Computed values

Task: estimate the SevenNet-0+D3(BJ) (machine-learned potential) result for In3Ga3SSe5 (space group No. 8) (+1.5% isotropic strain within the (001) plane).
Answer: E_strain 1.937 meV atom⁻¹ and mean in-plane stress σ_∥ (positive = tensile) 0.743 GPa

Task: estimate the r2SCAN result for RaCaSe2 (space group No. 166) (fixed RaPbSe2 cell) (remark: without LO-TO splitting).
Answer: highest optical phonon frequency at Γ 184 cm^-1

Q: What does HSE06+D3 give for C2INO (space group P-1) (on the lattice of C2BrNO)?
A: The minimum optical phonon frequency ω_min at the Γ point (imaginary modes negative) is 33.91 cm^-1.

Q: What does WC give for CaRhN (space group P4/mmm)?
A: The theoretical bandgap energy is 0.00 eV.

Q: What does r2SCAN give for Fe2CoZn (space group No. 99)?
A: The net magnetic moment μ is 1.76 Bohr magnetons per atom.

Task: estimate the PBEsol result for Sc2Ru2Al (space group No. 71) (-0.8% isotropic strain within the (001) plane).
Answer: density of states N(E) averaged over approximately E_F ± 0.2 eV 0.718 states/eV per atom, E_strain 1.981 meV atom⁻¹ and mean in-plane stress σ_∥ (positive = tensile) -2.210 GPa

Q: What does WC give for Ge2N2S (space group No. 139) (remark: without LO-TO splitting)?
A: The highest optical phonon frequency at Γ is 662 cm^-1.

Task: estimate the r2SCAN result for Zn2SnPbSb4 (space group I-4).
Answer: lattice parameter a 6.350 Å, unit cell dimension c 12.80 Å, mass density 6.071 g/cm3, mean nearest-neighbour distance 2.702 Å, minimum first-shell coordination distance d_min of Pb 2.916 Å and longest Pb bond length in the first coordination shell 2.916 Å

Task: estimate the r²SCAN-L result for MgCd2S2Se (space group No. 44) (under 2 GPa).
Answer: volume 24.8 A^3/atom

Task: estimate the r2SCAN result for Sr2RuAgN (space group No. 123).
Answer: out-of-plane (c-axis) ρλ product 7.432 10⁻¹⁶ Ω m²

Task: estimate the PBEsol result for BeCu2GeTe4 (space group I-4).
Answer: bulk modulus B_0 59 GPa

Q: What does r²SCAN+D3(BJ)-ATM give for Rb2H2Te (space group C2/c) (+1.6% biaxial strain in the (100) plane)?
A: The theoretical minimum direct band gap is 3.633 eV.

Q: What does r2SCAN give for MgHgSn2P4 (space group No. 82) (+1.6% strain applied along the [001] axis)?
A: The E_strain is 1.063 meV atom⁻¹ and the σ (uniaxial, tension positive) is 0.860 GPa.

Q: What does rev-vdW-DF2 give for SrCaPd2Si2 (space group No. 99)?
A: The volume is 21.5 A^3/atom.

Q: What does TM give for GaAl4N2As3 (space group I-4m2)?
A: The enthalpy of formation is -0.47 eV per atom.

Task: estimate the PBEsol result for Na2AuPO4 (space group No. 121).
Answer: minimum optical phonon frequency ω_min at the Γ point (imaginary modes negative) -90.64 cm^-1

Task: estimate the vdW-DF3-opt2 result for ordered Si0.75Ge0.25S (space group No. 8).
Answer: ΔE_mix vs. Cmc21 SiS and Cmc21 GeS 3.327 meV atom⁻¹

Q: What does mBEEF give for Ta4ZrNbW2Co4 (space group No. 38) (+0.75% isotropic strain within the (001) plane)?
A: The theoretical bandgap energy is 0.00 eV.

Task: estimate the rVV10 result for Hf2TiSe3Te3 (space group No. 156) (under 0.5 GPa).
Answer: minimum optical phonon frequency ω_min at the Γ point (imaginary modes negative) 19.67 cm^-1

Task: estimate the PBEsol result for Rb2CdZnSb2 (space group P-6m2).
Answer: theoretical bandgap energy 0.00 eV

Task: estimate the r2SCAN result for Y2ScInN4 (space group No. 123).
Answer: enthalpy of formation -1.48 eV per atom

Q: What does PBEsol give for HfWSi (space group Ima2)?
A: The resistivity ρ at 300 K is 43.1 μΩ·cm.

Q: What does LDA give for LiCu2BiS4 (space group I-42m) (-1.5% biaxial strain in the (001) plane)?
A: The density of states N(E) averaged over approximately E_F ± 0.2 eV is 0.467 states/eV per atom.

Q: What does r2SCAN give for Rh2Co4AlGa5 (space group No. 139)?
A: The net magnetic moment μ is 0.17 Bohr magnetons per atom.

Q: What does r2SCAN give for Cs2HgF5 (space group No. 123)?
A: The volume is 23.3 A^3/atom.

Task: estimate the r2SCAN result for GaAl3N4 (space group I-42m).
Answer: volume 10.7 A^3/atom

Q: What does HSE12 give for CV2 (space group No. 164) (+1% strain applied along the [0001] axis)?
A: The theoretical bandgap energy is 0.00 eV.
Experiment gives unstrained VC0.5 (alloy, orthorhombic, Pbcn) a band gap of 0 eV (a metal, no gap).

Q: What does MACE-MPA-0+D3(BJ) (machine-learned potential) give for ordered Ba0.5Ca0.5Se (space group No. 194) (remark: without LO-TO splitting)?
A: The highest optical phonon frequency at Γ is 226 cm^-1.

Q: What does MACE-MPA-0 (machine-learned potential) give for RbCaAuS2 (space group No. 67) (remark: without LO-TO splitting)?
A: The highest optical phonon frequency at Γ is 328 cm^-1.

Task: estimate the HSE06+BSE result for Ga2Ge2O7 (space group C2/m) (on the lattice of Sc2Ge2O7).
Answer: index of refraction n at a wavelength of 589 nm accounting for electron-hole attraction 2.084

Q: What does MACE-MPA-0 (machine-learned potential) give for La2W4Pb2SiGeC2 (space group No. 107)?
A: The elastic modulus C44 is 56.14 GPa, the highest Γ-point phonon frequency of the simulation cell is 696.9 cm^-1, the ΔE_mix vs. I4mm La2W4SiGe3C2 and I4mm La2W4Pb3SiC2 is -29.77 meV atom⁻¹, the Poisson's ratio (Voigt–Reuss–Hill average) is 0.308, the longitudinal wave speed c_L in a polycrystal is 4.583 km s⁻¹ and the transverse elastic wave velocity in the polycrystal is 2.415 km s⁻¹.

Task: estimate the HSE06 result for HgInPSe (space group No. 160).
Answer: theoretical minimum direct band gap 0.592 eV and hole effective mass (harmonic mean over directions) 0.135 m0